PBEsol predicts that Ag at the (20-21)[1-210] symmetric tilt boundary in hexagonal close-packed Ru (1.39 solute atoms per nm²) (remark: the same calculation in r2SCAN missed its lab check) has a segregation energy at the most stable site, relative to the most stable site in bulk Ru (negative = bound) of -0.97 eV.